DFT results

Task: estimate the HSE result for Na3OCl (Pm-3m).
Answer: computed band gap 3.6 eV

Q: What does HSE give for La3SnN (Pm-3m)?
A: The computed band gap is 0.0 eV.

Q: What does DD-r²SCANH with spin-orbit coupling give for perovskite sodium antimonate (Pnma, orthorhombic)?
A: The computed band gap is 4.2 eV.
As measured, NaSbO3 (ilmenite, R-3) has a band gap of 3.6 eV.

Q: What does HSE give for Ag2(ClO4)(SCN) (C2/c, monoclinic)?
A: The computed band gap is 4.0 eV.

Task: estimate the r²SCAN+rVV10 result for Zn2InPN4 (Pc, monoclinic).
Answer: computed band gap 2.0 eV

Task: estimate the HSE result for Ag16Hg8Ge7RuO32 (P1, triclinic).
Answer: computed band gap 0.0 eV

Task: estimate the r²SCANh result for Ag18In8GaAl9O36 (P-3m1, trigonal).
Answer: computed band gap 2.0 eV

Q: What does HSEsol give for Al2SiTe (I-42d, tetragonal)?
A: The computed band gap is 1.5 eV.

Task: estimate the HSE result for strontium peroxide (I4/mmm, tetragonal).
Answer: computed band gap 4.7 eV

Task: estimate the HSE result for La7Y24VO48 (R-3).
Answer: computed band gap 3.4 eV

Task: estimate the r²SCAN+rVV10 result for AgCdGaTe3 (Cc, monoclinic).
Answer: computed band gap 0.6 eV

Q: What does HSE give for KGeON (Pca21, orthorhombic)?
A: The computed band gap is 4.5 eV.

Task: estimate the HSE result for LaPd3S4 (Pm-3n, cubic).
Answer: computed band gap 0.0 eV

Q: What does HSE give for Ca7ZnZr12O32 (Cm, monoclinic)?
A: The computed band gap is 5.2 eV.

Task: estimate the HSE result for AuW7Se16 (Cm, monoclinic).
Answer: computed band gap 0.0 eV

Q: What does GW (G0W0 from r²SCAN) give for CH5PO3N2 (P-1, triclinic) (start: r²SCAN)?
A: The computed band gap is 7.9 eV.

Q: What does HSE give for Tl2MgSnSe4 (I-42m, tetragonal)?
A: The computed band gap is 1.1 eV.

Task: estimate the HSE result for y-yttrium pyrosilicate.
Answer: computed band gap 7.1 eV

Task: estimate the r²SCAN result for hexagonal nickel antimonide.
Answer: computed band gap 0.0 eV

Q: What does HSE give for ZrSiO4 (F-43m)?
A: The computed band gap is 6.4 eV.
Measurements on ZrSiO4 (phase not stated) find a band gap of 6.5 eV (approximate).

Q: What does r²SCAN+rVV10 give for Ag3SbTe3 (R-3)?
A: The computed band gap is 0.7 eV.

Q: What does HSE give for Hf12Sn3TcO32 (C2, monoclinic)?
A: The computed band gap is 3.8 eV.

Q: What does DD-r²SCANH with spin-orbit coupling give for AgCdInSe3 (C2221, orthorhombic)?
A: The computed band gap is 1.2 eV.

Task: estimate the DD-r²SCANH result for RbNdW2O8 (C2/c) (remark: 4f levels left out).
Answer: computed band gap 6.2 eV